DFT results

r2SCAN+rVV10 predicts that HgGa2Te2S2 (C2) has an electrons per atom (filled shells, Hg 5d) of 10, a band centre from the valence band top (filled shells, Hg 5d) of -6.72 eV, an electrons per atom (filled shells, Ga 4s) of 1.1, a band centre from the valence band top (filled shells, Ga 4s) of -7.42 eV, an electrons per atom (filled shells, Ga 4p) of 1.8 and an electrons per atom (filled shells, Te 5s) of 1.7.
r2SCAN+U gives ULi2Rb3Br9 (P-3m1, No. 164) an electrons per atom (filled shells, Rb 4p) of 6.0, a band centre from the valence band top (filled shells, Rb 4p) of -9.90 eV, an electrons per atom (filled shells, U 6d) of 2.3, an electrons per atom (filled shells, U 5f) of 2.8, a band centre from the valence band top (filled shells, U 5f) of -0.80 eV and an electrons per atom (filled shells, Br 4p) of 5.5.
r2SCAN+U predicts that Cu3RaO4 (Cmmm, No. 65) has an electrons per atom (filled shells, Cu 3d) of 9.2, a band centre from the valence band top (filled shells, Cu 3d) of -3.99 eV, an electrons per atom (filled shells, O 2p) of 5.2 and a band centre from the valence band top (filled shells, O 2p) of -3.04 eV.
r2SCAN predicts that Rh6Ti2H (Fm-3m, No. 225) has an electrons per atom (filled shells, Ti 3d) of 2.7, a band centre from the Fermi level (filled shells, Ti 3d) of -2.38 eV, an electrons per atom (filled shells, Rh 4d) of 8.2, a band centre from the Fermi level (filled shells, Rh 4d) of -2.89 eV, an electrons per atom (filled shells, H 1s) of 1.1 and a band centre from the Fermi level (filled shells, H 1s) of -8.06 eV.
r2SCAN predicts that InAuO2 (P63/mmc, No. 194) has an electrons per atom (filled shells, Au 5d) of 9.5, a band centre from the valence band top (filled shells, Au 5d) of -2.60 eV, an electrons per atom (filled shells, In 5s) of 0.5, a band centre from the valence band top (filled shells, In 5s) of -6.64 eV, an electrons per atom (filled shells, In 5p) of 0.7 and a band centre from the valence band top (filled shells, In 5p) of -4.92 eV.
r2SCAN predicts that Hf3B2Bi (P63/mmc, No. 194) has an electrons per atom (filled shells, Bi 6p) of 3.4 and a band centre from the Fermi level (filled shells, Bi 6p) of -3.10 eV.
r2SCAN+rVV10 predicts that Cd3PCl3 (Pnma, No. 62) has an electrons per atom (filled shells, Cd 4d) of 10, a band centre from the valence band top (filled shells, Cd 4d) of -7.47 eV, an electrons per atom (filled shells, P 3p) of 4.5, a band centre from the valence band top (filled shells, P 3p) of -1.00 eV, an electrons per atom (filled shells, Cl 3p) of 5.7 and a band centre from the valence band top (filled shells, Cl 3p) of -2.78 eV.
r2SCAN predicts that Pd3ScY2 (P-3m1, No. 164) has an electrons per atom (filled shells, Y 4d) of 2.0, a band centre from the Fermi level (filled shells, Y 4d) of -2.54 eV, an electrons per atom (filled shells, Sc 3d) of 1.7, a band centre from the Fermi level (filled shells, Sc 3d) of -2.23 eV, an electrons per atom (filled shells, Pd 4d) of 9.3 and a band centre from the Fermi level (filled shells, Pd 4d) of -3.51 eV.